First-principles data

Formula & Symmetry & System & Functional & Result \\
\hline
MoFeP & Pnma & (100) surface, 11.8 Å film & MACE-MPA-0 (machine-learned potential) & surface energy γ 2.69 J/m² \\
orthorhombic ordered Hf$_{0.5}$Zr$_{0.5}$O$_{2}$ & Cmmm & - & DFT (PBEsol) & cell volume per atom 12.6 Å3/atom \\
monoclinic ordered W$_{0.75}$Mo$_{0.25}$STe & Pm & $\mathrm{Br_{S}}$ (site 2 of 4), substituted fraction x = 1/8 & DFT-LDA & average DOS within approximately ±0.4 eV of the Fermi level 0.317 states/eV per atom \\
Hf3ZrN4 & Imm2 & Bi substituting for Hf (site 2 of 2), 6.67% Bi & DFT (PBEsol) & average DOS within approximately ±0.4 eV of the Fermi level 0.236 states/eV per atom \\